Simulation summary

Within TASK, the Ge-for-Si substitution in the near-interface region of SiO$_{2}$ on polar-oriented 4H-SiC (1.1 Å into the amorphous SiO2 from interface 2, the C face, (000-1), of 4H-SiC against SiO2, at a site bonded to 1 C + 3 O) (remark: one site in one model; shallow levels aren't counted) is found to have a stable charge across the gap of 4H-SiC of 0.00 e.